{"formula": "SrLaNi2O4", "sg": "I4/mmm", "xc": "r2SCAN", "calculated density [g/cm³]": 6.58, "energy above the lowest-energy combination of other phases [meV per atom]": 69, "E_coh [eV atom⁻¹]": 5.58, "density of states at the Fermi level [per eV per atom]": 0.10}
{"formula": "NaCl3", "sg": "R-3m", "xc": "r2SCAN", "calculated density [g/cm³]": 1.86, "energy above the lowest-energy combination of other phases [meV per atom]": 59, "E_coh [eV atom⁻¹]": 2.29}
{"formula": "CuPt3O6", "sg": "Cmmm", "xc": "r2SCAN", "calculated density [g/cm³]": 11.06, "E_coh [eV atom⁻¹]": 4.45, "density of states at the Fermi level [per eV per atom]": 0.16}
{"formula": "KAu4Sn2", "sg": "I4/mcm", "xc": "PBE", "calculated density [g/cm³]": 10.25, "energy above the lowest-energy combination of other phases [meV per atom]": 16, "E_coh [eV atom⁻¹]": 3.02, "density of states at the Fermi level [per eV per atom]": 0.33}
{"formula": "RbAs", "sg": "P212121", "xc": "r2SCAN+rVV10", "calculated density [g/cm³]": 3.94, "energy above the lowest-energy combination of other phases [meV per atom]": -22, "E_coh [eV atom⁻¹]": 2.52}
{"formula": "Li2CoO3", "sg": "P21/m", "xc": "r2SCAN+U", "calculated density [g/cm³]": 4.20}
{"formula": "Ca2Ni3Ru3B4", "sg": "Imm2", "xc": "r2SCAN", "calculated density [g/cm³]": 6.90, "E_coh [eV atom⁻¹]": 5.49, "density of states at the Fermi level [per eV per atom]": 0.23}
{"formula": "K3SbO4", "sg": "Pmn21", "xc": "r2SCAN", "calculated density [g/cm³]": 2.87, "energy above the lowest-energy combination of other phases [meV per atom]": 31, "E_coh [eV atom⁻¹]": 3.77}
{"formula": "Ba2Te3Cl", "sg": "Cmmm", "xc": "r2SCAN+rVV10", "calculated density [g/cm³]": 5.20, "E_coh [eV atom⁻¹]": 3.96}
{"formula": "Ta3ReS6", "sg": "P6322", "xc": "r2SCAN", "calculated density [g/cm³]": 8.86, "E_coh [eV atom⁻¹]": 5.98, "density of states at the Fermi level [per eV per atom]": 0.026}
{"formula": "CuBe3S4", "sg": "R3m", "xc": "r2SCAN+rVV10", "calculated density [g/cm³]": 3.03, "E_coh [eV atom⁻¹]": 4.48, "density of states at the Fermi level [per eV per atom]": 0.227}
{"formula": "MnFeIrPt", "sg": "P4mm", "xc": "PBE", "calculated density [g/cm³]": 14.92, "energy above the lowest-energy combination of other phases [meV per atom]": 43, "E_coh [eV atom⁻¹]": 5.67, "density of states at the Fermi level [per eV per atom]": 0.60}
{"formula": "NaMnTe2", "sg": "Pc", "xc": "r2SCAN", "calculated density [g/cm³]": 4.48, "energy above the lowest-energy combination of other phases [meV per atom]": 166, "E_coh [eV atom⁻¹]": 2.80, "density of states at the Fermi level [per eV per atom]": 0.18, "experiment": "NaMnTe2 (P3m1): density = 4.068 g/cm³ (single crystal, X-ray density, single-crystal X-ray diffraction)"}
{"formula": "Tl2GeTe4", "sg": "I222", "xc": "r2SCAN+rVV10", "calculated density [g/cm³]": 6.71, "energy above the lowest-energy combination of other phases [meV per atom]": 71, "E_coh [eV atom⁻¹]": 2.83}
{"formula": "Cs2LiVO4", "sg": "F-43m", "xc": "r2SCAN", "calculated density [g/cm³]": 4.41, "energy above the lowest-energy combination of other phases [meV per atom]": 52, "E_coh [eV atom⁻¹]": 4.77}
{"formula": "PbZnF6", "sg": "R-3", "xc": "PBE", "calculated density [g/cm³]": 5.21, "energy above the lowest-energy combination of other phases [meV per atom]": -46, "E_coh [eV atom⁻¹]": 3.43}
{"formula": "Cs2PbCdF6", "sg": "Fm-3m", "xc": "r2SCAN+rVV10", "calculated density [g/cm³]": 5.87, "energy above the lowest-energy combination of other phases [meV per atom]": 4, "E_coh [eV atom⁻¹]": 3.86}
{"formula": "Na2BeS2", "sg": "Ibam", "xc": "r2SCAN+rVV10", "calculated density [g/cm³]": 2.19, "energy above the lowest-energy combination of other phases [meV per atom]": -24, "E_coh [eV atom⁻¹]": 3.75}
{"formula": "CoFeVO4", "sg": "Pm", "xc": "r2SCAN+U", "calculated density [g/cm³]": 5.12, "energy above the lowest-energy combination of other phases [meV per atom]": 20}
{"formula": "MnNi6AlH2", "sg": "Fm-3m", "xc": "r2SCAN", "calculated density [g/cm³]": 7.80, "energy above the lowest-energy combination of other phases [meV per atom]": 23, "E_coh [eV atom⁻¹]": 4.20, "density of states at the Fermi level [per eV per atom]": 0.62}
{"formula": "TiAsTe", "sg": "Immm", "xc": "r2SCAN+rVV10", "calculated density [g/cm³]": 6.92, "energy above the lowest-energy combination of other phases [meV per atom]": -13, "E_coh [eV atom⁻¹]": 4.29, "density of states at the Fermi level [per eV per atom]": 0.11}
{"formula": "Ti2NiAl7", "sg": "I4/mmm", "xc": "r2SCAN", "calculated density [g/cm³]": 3.85, "energy above the lowest-energy combination of other phases [meV per atom]": 3, "E_coh [eV atom⁻¹]": 4.41, "density of states at the Fermi level [per eV per atom]": 0.32}
{"formula": "CoZnAs", "sg": "P4/nmm", "xc": "r2SCAN", "calculated density [g/cm³]": 7.82, "energy above the lowest-energy combination of other phases [meV per atom]": 26, "E_coh [eV atom⁻¹]": 3.17, "density of states at the Fermi level [per eV per atom]": 0.36}
{"formula": "FeVO4", "sg": "Cmmm", "xc": "r2SCAN+U", "calculated density [g/cm³]": 4.03, "experiment": "FeVO4 (P-1): density = 3.68 g/cm³"}
{"formula": "Ba2AcNbO6", "sg": "R-3", "xc": "r2SCAN", "calculated density [g/cm³]": 6.83, "E_coh [eV atom⁻¹]": 6.35}
{"formula": "RuGa3", "sg": "P42/mnm", "xc": "PBE", "calculated density [g/cm³]": 7.12, "energy above the lowest-energy combination of other phases [meV per atom]": -79, "E_coh [eV atom⁻¹]": 4.03}
{"formula": "MgBe2F6", "sg": "I-42m", "xc": "PBE", "calculated density [g/cm³]": 1.31, "E_coh [eV atom⁻¹]": 5.07}
{"formula": "K2AuBi", "sg": "P-3m1", "xc": "r2SCAN+rVV10", "calculated density [g/cm³]": 5.13, "energy above the lowest-energy combination of other phases [meV per atom]": 155, "E_coh [eV atom⁻¹]": 2.38, "density of states at the Fermi level [per eV per atom]": 0.50}
{"formula": "Na3VF6", "sg": "P21/c", "xc": "r2SCAN+U", "calculated density [g/cm³]": 3.15, "energy above the lowest-energy combination of other phases [meV per atom]": -20, "experiment": "density = 3.09 g/cm³ (cryolite, powder)"}
{"formula": "V2O3", "sg": "P21/m", "xc": "r2SCAN+U", "calculated density [g/cm³]": 3.78, "energy above the lowest-energy combination of other phases [meV per atom]": 173, "experiment": "V2O3 (corundum, R-3c): density = 4.87 g/cm³ (given as specific gravity)"}
{"formula": "GaV2O4", "sg": "I41/amd", "xc": "r2SCAN+U", "calculated density [g/cm³]": 5.32, "energy above the lowest-energy combination of other phases [meV per atom]": -59}
{"formula": "Na2SbO3", "sg": "C2/m", "xc": "r2SCAN", "calculated density [g/cm³]": 4.80, "energy above the lowest-energy combination of other phases [meV per atom]": 137, "E_coh [eV atom⁻¹]": 3.83}